With r2SCAN meta-GGA, we obtain for Cu1 Pt1 Sb1 [Cmce] a density of states N(E) averaged over approximately E$_F$ ± 0.4 eV of 0.357 states/eV per atom.
With GGA-PBEsol, we obtain for a neutral Br-site vacancy in Br2 Ca1 Cl1 Na1 [Cmcm] (30-atom cell) a net magnetic moment of the simulation cell (spin only) of 1 μB and a highest spin moment of any atom of 0.073 μB.
With PET-MAD-S 1.6+D3(BJ) (machine-learned potential), we obtain for ordered In$_{0.25}$Ga$_{0.75}$Se [P2/m] a lowest zone-center optical phonon frequency (negative if imaginary) of 17.32 cm-1.
With r2SCAN+D3(BJ), we obtain for a neutral Se vacancy in Sr2Cu3Se2O2 [I4/mmm] (36-atom cell) (remark: doubtful: a missing or small moment may come from starting with too little spin, or none) a density of states N(E) averaged over approximately E$_F$ ± 0.4 eV of 0.295 states/eV per atom.
Calculations on ordered FeTe$_{0.75}$Se$_{0.25}$S [Cm] with PET-OMat-S (machine-learned potential) yield a Hill-averaged shear modulus G$_H$ of 63.93 GPa, an isotropic Young's modulus in the Voigt–Reuss–Hill (VRH) scheme of 158.7 GPa, a highest Γ-point phonon frequency of the simulation cell of 384.4 cm-1, a ΔH$_{mix}$ relative to FeSeS (P2/m) and FeTeS (P2/m) of 15.62 meV atom⁻¹, a ν$_H$ of 0.241 and a longitudinal sound velocity v$_l$ (polycrystalline) of 5.390 km s⁻¹.
With HSE06 hybrid DFT, we obtain for a (100) film of BaPtAuBi2 (about 10 Å thick (on the ordered crystal's own axes), with As for the outermost Bi) a density of states N(E) averaged over approximately E$_F$ ± 0.2 eV of 0.325 states/eV per atom.
Calculations on a neutral Nb-site vacancy (site 3 of 3) in N4 Nb3 V1 [P3m1] (32-atom cell, from the pure elements) with HSE06 hybrid DFT (remark: doubtful: it includes the strain energy of another functional's geometry) yield a formation energy E$_f$ of 3.40 eV.
Calculations on the ordered InP$_{0.8}$As$_{0.2}$ (11-20) surface [R-3m] (3.9 Å film) with GGA-PBEsol yield a density of states N(E) averaged over approximately E$_F$ ± 0.2 eV of 0.324 states/eV per atom.
With AM05, we obtain for a neutral C interstitial in Pt12 W1 [Im-3] (26-atom cell) a density of states N(E) averaged over approximately E$_F$ ± 0.4 eV of 0.998 states/eV per atom.
With PET-OMat-S (machine-learned potential), we obtain for ordered LaScHf$_{0.5}$Zr$_{0.5}$Pt$_2$ [C222] a Hill-averaged shear modulus G$_H$ of 23.30 GPa, an isotropic Young's modulus in the Voigt–Reuss–Hill (VRH) scheme of 64.94 GPa, a highest Γ-point phonon frequency of the simulation cell of 261.3 cm-1, a ΔH$_{mix}$ relative to LaScHfPt$_2$ (I-4m2) and LaScZrPt$_2$ (I-4m2) of -0.352 meV atom⁻¹, a ν$_H$ of 0.394 and a longitudinal sound velocity v$_l$ (polycrystalline) of 3.634 km s⁻¹.
Calculations on ordered NbW$_{0.2}$Mo$_{0.8}$ [P4/mmm] with GGA-PBEsol yield a Hill-averaged shear modulus G$_H$ of 86.90 GPa, an isotropic Young's modulus in the Voigt–Reuss–Hill (VRH) scheme of 232.2 GPa, a single-crystal elastic constant C11 of 402.1 GPa, a single-crystal elastic constant C12 of 156.6 GPa, a single-crystal elastic constant C13 of 148.2 GPa and a single-crystal elastic constant C33 of 409.6 GPa.
Calculations on simple hexagonal graphite (C) with HSE12s yield a theoretical HOMO-LUMO gap of 0.000 eV.
With SOGGA, we obtain for La3Rh18Ga2Si10 [C2] (middle pair) a density of states N(E) averaged over approximately E$_F$ ± 0.4 eV of 0.391 states/eV per atom.
Calculations on Ge1 Hg1 Te4 Tl2 [I-42m] with HSE06 hybrid DFT yield a theoretical minimum direct band gap of 0.965 eV.
With GGA-PBEsol, we obtain for the (101) surface of Y5Pd4In [P4/mmm] (3.4 Å film) an average nearest-neighbor distance ⟨d$_{NN}$⟩ of 2.727 angstrom, a vertical distance between the film's topmost and bottommost nuclei of 4.114 angstrom and a minimum interatomic distance of 2.624 angstrom.
Calculations on the Hf2 N3 Ti2 (001) surface [C2/m] (5.1 Å film) with GGA-PBEsol yield a theoretical band gap of 0.00 eV.